Mn₂Au(001)/triclinic HfZrO₄(001) [baddeleyite (001)] interface by r2SCAN+rVV10 → shortest distance across 1.86 Å, interface dipole -0.12 eV
WN(101̄0)/cubic CdS(110) interface by r2SCAN+rVV10 (remark: this method failed a lab check: work of separation) → work of separation 0.47 J/m²
Cr₂AlC(0001)/cubic ZrO₂(111) interface by r2SCAN+rVV10 → shortest distance across 1.99 Å, interface dipole 0.75 eV
Cu₂HgSiS₄(010)/Dy₂O₂Te(101) heterojunction by r2SCAN+rVV10 with HSE06 band edges (remark: 4f levels left out) → valence offset (film less substrate) -1.12 eV, conduction offset (film less substrate) -1.15 eV